At the r2SCAN+rVV10 level, Sb 4-mer on clean Ge(100) reconstructed p(2×2) with buckled dimers (minimum-energy surface-parallel geometry) shows a minimum Sb–Sb distance within the cluster of 2.89 Å, a shortest adsorbate–Ge(surface) distance of 2.67 Å, a net Bader charge of the cluster of 0.12 e, a net Hirshfeld spin moment of the cluster of 0.0 μ_B and an adhesion energy relative to the free cluster frozen in its supported geometry (positive = bound) of 5.85 eV. According to LC-ωPBE-D3(BJ)/SMD//B3LYP-D4, Ge–O rupture in Ge(GeH3)(OH)2–OGeH3 by HF2⁻ in aqueous medium (cluster model, native GeOx) (microsolvated by 3 extra waters, 1 mol/L etchant, associative route) (remark: this method missed its lab check) has a Gibbs energy of activation at 25 °C taken as the largest increase from the reactants or any preceding minimum of 49.9 kJ mol⁻¹ and a log10 of the reaction rate per bond in 1/s from the Eyring equation at 25 °C with 1 M etchant of 4.1. According to rev-vdW-DF2, SiF2I* dissociation to SiF2* + I* over Si-terminated HfSi(210) (lattice constants b < c < a) has a length of the breaking Si-I bond in the transition state of 3.38 Å, an abs(ν_imag) at the TS, rigid slab of 47 cm⁻¹, a net Bader charge on the adsorbate in the activated complex of -0.88 e and a ZPE difference between transition state and initial state of -0.01 eV. According to r2SCAN ΔSCF on r2SCAN+rVV10 geometries, an O atom (in C9H17N2O3Ti; bonded to C and O) of the adsorbed product of the step O-Ti(C5H5)(NMe2)2* + O3 → O-Ti(NMe2)2(C5H5O3)* (earlier: TiCp(NMe2)3 binds at O-H and loses NMe2 as HNMe2) on α-cristobalite SiO2(101) with 4.9 single silanols per nm² (coverage 0.61 per nm²) (remark: its lab check passed, but had no case like this; the product may have lower forms) has an O 1s XPS shift due to initial-state effects, measured from the substrate's own peak of 1.81 eV. According to BEEF-vdW on rev-vdW-DF2 geometries, an ordered monolayer of the carboxylic acid C8H8O2 (R-COOH → RCOO* + H*, R = benzyl, H* on a surface anion) on bare rutile TiO2(110) (remark: not checked against measurements; sensitive to the slab's thickness; a small difference, which magnifies errors) has a differential reaction energy per molecule from 2.61 to 3.49 molecules/nm² (negative = favorable) of -1.0 eV. At the r²SCAN level, an O atom (bonded to 1 Ga and 3 Zn; 3.29 Å from the defect) at interstitial H (charge +1; as a hydroxyl; nearest metals Ga at 2.4 Å, Ga at 2.5 Å, Zn at 2.8 Å, Zn at 2.8 Å and Ga at 3.0 Å) in amorphous ternary oxide containing gallium and zinc in a mole ratio of 1 to 1 (remark: not checked against measurements; a learned potential made the glass; without the cell's charged background, about 0.2 eV higher per unit of positive charge; with the core hole its sign may differ) shows an initial-state O 1s core-level shift (CLS) from the mean O binding energy in the defect-free film of 0.39 eV and a ΔEB(O 1s, initial state) with respect to the same site in the defect-free cell of 0.00 eV. According to ωB97M-V/SMD//B3LYP-D4, aqueous-phase silicon–oxygen bond scission by H2PO4⁻ in silicon oxynitride modeled as the Si(NH2)3-OSiH3 cluster (microsolvated by 3 extra waters, 1 mol/L etchant, associative route) (remark: this method missed its lab check; in ωB97M-V/SMD it lies below a neighboring minimum, so is no barrier from that side) has a TS3 free energy referenced to the free reactants (H transfer, 25 °C) of 4.5 kJ mol⁻¹. At the r2SCAN+rVV10 level, hexagonal 4H-SiC(11-20), initially bare, with H adsorbed at 14.9 per nm² (A = 1.07 nm² per surface cell) shows a pre-modification mean Bader charge of surface Si that becomes bonded to 1 added H of 2.75 e, a ⟨q_Bader⟩ after modification, surface Si coordinated by 1 added H of 2.88 e, an average initial length of the Si–C back bonds left unbroken by the modification, for surface Si atoms that bond to 1 added H of 1.792 Å and an avg. Si-C back bond length, modified surface, intact bonds, surface Si with 1 added H of 1.870 Å. According to r2SCAN+rVV10, (Ge, Ce)-codoped t-ZrO2 (P42/nmc) with dopants on 3.12% and 3.12% of cation sites, respectively (fully relaxed, single Zr30GeCeO64 SQS) has a mean Z* of Ge of 3.86 e, a mean Z* of Zr of 5.46 e, a mean Z* of Ce of 5.38 e and a mean Z* of O of -2.70 e. At the r2SCAN+rVV10 level, a freestanding HfO2 membrane with (100) faces and 6 cation layers, derived from the polar oIII polymorph (Pca2_1) (polar axis c, 1×2 cell, bare, doped with 1 Al for Hf and 1 F for O per 51 Å² cell, dopants in the middle layers) (remark: not checked against measurements; the doped film is only metastable) shows an effective coordination number averaged over Al sites of 4.7, an average Al bond length of 1.841 Å, an average Bader charge of Al of 2.51 e, a mean cation CN of F of 3, an average F bond length of 2.180 Å and an average Bader charge of F of -0.85 e. According to RPBE, Ru_Si at the coincidence-site interface between C54 TiSi2(001) and bcc-Ta(110) (interfacial solute concentration 1 atom per 1.18 nm², surface meshes matched 6:15, azimuthal rotation 10.7°, epitaxial strains in Ta of 1.6% and 0.2%, Miller indices for a < b < c) (remark: the same calculation in r2SCAN missed its lab check; an idealized interface, with no sites tried inside the Ta; the conductor would break within itself first) has a Rice-Wang ΔW_sep per solute, solute retained on the cleaved Ta surface (< 0 embrittling) of 0.92 eV. According to GGA-PBEsol, the band of the Ge-Cl stretch of Cl bonded to Ge (one mode per cell) at the reacting site after the step SiH2Cl2(g) → SiH2Cl* + Cl* (at two bonded surface atoms (bare Ge and bare Ge)) on H/Si(110) (H-capped everywhere but the reacting site) (A_cell = 1.3 nm²) (remark: the product may have lower forms) has an average bond length for the stretching mode of 2.207 Å. According to HSE06-D3(BJ)//r2SCAN+rVV10, the etch step (*N)ZrF3 + HCl(g) → *NH + ZrClF3(g) (HCl breaking the last Zr-N back bond; once the site has reacted with 2 HF; Zr in place of the reacting Si atom; the site also has a dative bond to *NH2) on β-Si3N4(0001) with NH2 and NH coverages of 6.0 and 6.0 nm⁻² (1.50 nm² slab model) (remark: not checked against measurements) has a reaction energy ΔEr (free reactants → free products) of 0.69 eV. At the HSE level, the N-Al pair (N_O–Al_Hf) in ordered Hf0.5Zr0.5O2 (space group Pc) (polar orthorhombic phase, Hf and Zr in alternate (001) planes, charge +3, spin 1/2, on the O site with 2 Hf and 1 Zr at a mean 2.11 Å, about C1 symmetry, nucleus: Zr with 7 O at 2.09 to 2.28 Å, 3.19 Å from the atom with the most spin) (remark: the isotropic part is numerically unsure by about 3 MHz; the isotropic part lacks core polarization) shows a ⁹¹Zr isotropic hyperfine coupling constant of -8.77 MHz. According to r2SCAN+rVV10, 2H-WSe2 (P63/mmc) with F on 1% of the Se sites (3.2×10²⁰ cm⁻³) (bulk layered crystal, periodic array of neutral dopants, at the undoped r2SCAN+rVV10 lattice, site symmetry m) (remark: not checked against measurements; another form is close in energy, and other methods may prefer it) has a mean radius R1 of the first coordination shell of F of 2.369 Å, a shortest bond length around F of 2.167 Å, a max. F NN distance of 2.772 Å, an off-site displacement of the fluorine atom of 0.50 Å, a net magnetisation per impurity atom of 1 μ_B and an average first-shell distance around the replaced atom in the undoped lattice of 2.533 Å. At the HSE level, a near-interface Si dangling bond backed by three O, SiO2 on Si0.5Ge0.5(001) strained to Si (3.6 Å into the amorphous SiO2 from interface 2, total charge 0, reaction: Si-H + HCl → Si-Cl + H2) (remark: one path at one site in one model; the products have a lower arrangement; not checked against measurements) shows an activation energy of the reverse reaction of 2.06 eV and a reaction energy, ΔE of -0.39 eV. At the DD-PBE0 on HSE06 geometries level, the S-F pair (S_O–F_O) in monoclinic hafnium oxide (charge 0, spin 1/2, on the O site with 3 Hf at a mean 2.08 Å and the O site with 3 Hf at a mean 2.08 Å, about C1 symmetry, nucleus: Hf with 6 O at 2.03 to 2.32 Å and 1 S at 2.40 Å, 4.45 Å from the atom with the most spin) (remark: hardly checked against measurements for such a metal; this charge is never the stable one; the orbital term is left out, and may be large; the isotropic part lacks core polarization) shows an isotropic hyperfine coupling constant of ¹⁷⁷Hf of 10.9 MHz and an axial part (A∥ − A_iso)/2 of the ¹⁷⁷Hf hyperfine tensor of 0.50 MHz. At the r2SCAN ΔSCF on HSE06 geometries level, a Si atom (bonded to 1 H at 1.55 Å, 1 O at 1.73 Å and 3 Si at 2.41 to 2.46 Å; bonded to the added H; 0.6 Å into the Si from the interface) at interstitial H (charge -1; 0.3 Å into the Si from the interface) in a stack of SiO2 on Si(110) (remark: atoms' shifts narrowly missed their lab check; one small model of the interface; the frozen core made Si's shifts 12% too large in test molecules) shows a defect-induced shift in the Si 2p binding energy of the same atom of -0.83 eV. According to r2SCAN with semicore states, an O atom (bonded to 1 In and 2 Ga at 1.84 to 2.18 Å) in amorphous In-Ga-Zn-O (In:Ga:Zn = 1:3:2) (quenched, defect-free, sample ID 6) (remark: such values missed their lab check; a learned potential made the glass) has an oxygen-17 quadrupolar coupling C_Q of -3.64 MHz. According to rev-vdW-DF2, Pt(111): cyclo[CH2CH2CH2CH2CH2]* → cyclo[CH2CH2CH2CH2CH]* + H* (remark: this method missed its lab check) has an ETS − EIS, with the adsorbed reactant as initial state of 0.64 eV and an apparent activation barrier, referenced to the gas-phase reactant of 0.00 eV. At the r²SCAN level, an O self-interstitial (O_i) in monoclinic zirconia (space group P21/c) (total magnetic moment 1 μB for q = +1 and 0 μB for q = 0) (remark: one charge is never the lowest (negative U); such energies were too low in their lab check) shows a vertical photoluminescence energy for electron capture at charge +1 of 2.23 eV. According to GGA-PBEsol, the band of the antisymmetric La-O stretch of O bonded to Hf and three La (one mode per cell) at the reacting site after the step O-HfCl3* + H2O → O-HfCl2(OH)* + HCl (earlier: HfCl4 binds at O-H and loses Cl as HCl) on hydroxylated hexagonal La2O3(0001), with 10.0 OH per nm² (1.2 nm² cell) (remark: not checked against measurements; one of several forms of this termination; the product may have lower forms; less sure, as it couples to atoms that were held) has an infrared intensity per cell for polarization perpendicular to the surface of 0.0 km/mol. According to r2SCAN+rVV10, the reaction Si-C + HBr → Si-Br + H-C of one molecule with one Si-C bond in hydrogenated amorphous silicon-carbon alloy (a-SiC:H) with 42 at.% H (model composition Si40C44H60) (one representative 1.88 Å Si–C bond, attacked Si bonded to 4 C, leaving C bonded to 2 H and 2 Si at 107°, 108° and 111° to the bond, molecule beside it, before reaction) (remark: the glass is a bond-switching model) has a partial charge of the attacked silicon from Bader analysis of 2.72 e, a partial charge (Bader) on the leaving C of -1.45 e, a partial charge (Bader) on the molecule's Br of -0.25 e and a Bader charge on the transferred H atom of 0.20 e. According to HSE06 ΔSCF on r2SCAN+rVV10 geometries, a surface O atom (bonded to H and In, and to Zn of the adsorbate; 0.8 Å above the adsorbate-free surface's top heavy atom) beside the adsorbed product of the step O-ZnEt* + H2O → O-Zn(OH)* + C2H6 (earlier: ZnEt2 binds at O-H and loses Et as C2H6) on In2O3(111) (bixbyite, hydroxylated, bridging OH: 3.4 nm⁻²) (at a coverage of 0.56/nm²) (remark: its lab check passed, but had no case like this; the product may have lower forms) has an O 1s core-level binding energy (CLBE, from the surface's pre-adsorption vacuum level, aligned to one measured peak) of 536.19 eV and a XPS chemical shift of O 1s from the substrate component of 2.37 eV.